Formula; Symmetry; Method; Result
C14H21NO4; P-1; r2SCAN+rVV10; "per-atom electron population of the occupied C(2p) states 2.8; VBM-referenced center of mass of the occupied C 2p partial DOS -5.48 eV; per-atom electron population of the occupied H(1s) states 0.6; VBM-referenced center of mass of the occupied H 1s partial DOS -5.46 eV; per-atom electron population of the occupied O(2p) states 4.3; VBM-referenced center of mass of the occupied O 2p partial DOS -4.27 eV"
RbAg2Br2Cl; P21/m; r2SCAN+rVV10; "per-atom electron population of the occupied Rb(4p) states 6.0; VBM-referenced center of mass of the occupied Rb 4p partial DOS -9.62 eV; per-atom electron population of the occupied Ag(4d) states 9.9; VBM-referenced center of mass of the occupied Ag 4d partial DOS -2.47 eV; per-atom electron population of the occupied Br(4p) states 5.5; VBM-referenced center of mass of the occupied Br 4p partial DOS -1.98 eV"
CuAu6Zn; P4/mmm; r2SCAN; "per-atom electron population of the occupied Cu(3d) states 9.8; Cu 3d-band center vs. E_F (occupied states) -2.32 eV; per-atom electron population of the occupied Au(5d) states 9.8; Au 5d-band center vs. E_F (occupied states) -4.76 eV; per-atom electron population of the occupied Zn(3d) states 10; Zn 3d-band center vs. E_F (occupied states) -7.88 eV"
VNi3Pt6; P2_1/m; r2SCAN; "per-atom electron population of the occupied V(3d) states 3.8; V 3d-band center vs. E_F (occupied states) -2.45 eV; per-atom electron population of the occupied Ni(3d) states 8.7; Ni 3d-band center vs. E_F (occupied states) -2.12 eV; per-atom electron population of the occupied Pt(5d) states 9.0; Pt 5d-band center vs. E_F (occupied states) -3.83 eV"
C8H7NO4; P21/c; r2SCAN+rVV10; "per-atom electron population of the occupied C(2p) states 2.7; VBM-referenced center of mass of the occupied C 2p partial DOS -4.05 eV; per-atom electron population of the occupied H(1s) states 0.7; VBM-referenced center of mass of the occupied H 1s partial DOS -4.65 eV; per-atom electron population of the occupied O(2p) states 4.4; VBM-referenced center of mass of the occupied O 2p partial DOS -2.78 eV"
RbAm(NH2)3; C2/c; r2SCAN; "per-atom electron population of the occupied Rb(4p) states 5.9; Rb 4p-band center vs. E_F (occupied states) -13.82 eV; per-atom electron population of the occupied Am(6d) states 1.0; Am 6d-band center vs. E_F (occupied states) -5.27 eV; per-atom electron population of the occupied Am(5f) states 6.8; Am 5f-band center vs. E_F (occupied states) -0.52 eV"
Tl3GdI6; C2; r2SCAN+rVV10; "per-atom electron population of the occupied I(5p) states 5.3; VBM-referenced center of mass of the occupied I 5p partial DOS -1.68 eV"
Sc2IrAgC; P4/mmm; r2SCAN; "per-atom electron population of the occupied Sc(3d) states 1.8; Sc 3d-band center vs. E_F (occupied states) -2.63 eV; per-atom electron population of the occupied Ir(5d) states 7.6; Ir 5d-band center vs. E_F (occupied states) -3.61 eV; per-atom electron population of the occupied Ag(4d) states 9.8; Ag 4d-band center vs. E_F (occupied states) -5.18 eV"
MnZnGa; Cmcm; r2SCAN; "per-atom electron population of the occupied Ga(4p) states 2.9; Ga 4p-band center vs. E_F (occupied states) -4.03 eV"
Sc4Hf3Zr; C2/m; r2SCAN; "per-atom electron population of the occupied Sc(3d) states 1.8; Sc 3d-band center vs. E_F (occupied states) -1.00 eV; per-atom electron population of the occupied Hf(5d) states 3.1; Hf 5d-band center vs. E_F (occupied states) -1.22 eV; per-atom electron population of the occupied Zr(4d) states 3.2; Zr 4d-band center vs. E_F (occupied states) -1.18 eV"
RbTmO2; R-3m; r2SCAN; "per-atom electron population of the occupied Rb(4p) states 5.9; VBM-referenced center of mass of the occupied Rb 4p partial DOS -10.05 eV; per-atom electron population of the occupied Tm(5d) states 1.3; VBM-referenced center of mass of the occupied Tm 5d partial DOS -1.69 eV; per-atom electron population of the occupied O(2p) states 5.1; VBM-referenced center of mass of the occupied O 2p partial DOS -1.13 eV"
La2Ir2Ge2C; C2/m; r2SCAN; "per-atom electron population of the occupied Ge(4s) states 1.4; Ge 4s-band center vs. E_F (occupied states) -9.13 eV; per-atom electron population of the occupied Ge(4p) states 2.8; Ge 4p-band center vs. E_F (occupied states) -3.34 eV; per-atom electron population of the occupied C(2p) states 3.0; C 2p-band center vs. E_F (occupied states) -5.07 eV"